Within GGA-PBEsol, SnSi₃O₈ [No. 160] is found to have a calculated band gap of 3.21 eV.
Within PBE+U, lanthanum cobalt nickel oxide (LaCo₄Ni₃O₁₂) [No. 204] is found to have a length of lattice vector a of 7.327 Å.
indium gallium oxide (In₃GaO₆) [No. 146] was studied in GGA-PBE, where its length of lattice vector a equals 5.450 Å, its cell length c equals 14.43 Å, its volumetric mass density equals 6.847 g/cm^3 and its average nearest-neighbor distance equals 2.074 Å.
Within MACE-MPA-0 (machine-learned potential), HfTaCSi [No. 123] is found to have a lowest optical phonon frequency at Γ (imaginary shown as negative) of -110.0 cm^-1.